interstitial H at the IrAl(110)/O-terminated α-quartz SiO$_{2}$(0001) interface, 1 solute per 1.27 nm², 10:6 surface unit cell match, twist angle 0°, SiO$_{2}$ strain 1.4% and -0.6% by DFT-r2SCAN (remark: not checked against measurements; an idealized interface, with no sites tried inside the SiO2; the partner has distorted; the host has moments that may be an artifact) => minimum segregation energy over all sites, referenced to an interstitial site in bulk IrAl (negative = attractive) -2.73 eV